Crystal, Case, Functional, Remark, "Infrared intensity per cell, sum of the two in-plane polarizations [km/mol]"
"SiO2(101) (α-cristobalite, 4.9 single silanols/nm²)", "band of the antisymmetric C-H stretch of CH3 bonded to C (2 modes per cell) at the reacting site after the step O-H* + Ru(EtCp)(dmpd) → O-Ru(EtCp)* + Hdmpd (dmpd = 2,4-dimethylpentadienyl), in-plane cell area of 1.6 nm²", DFT (PBEsol), "not checked against measurements; the product may have lower forms; rough, from few k-points", 28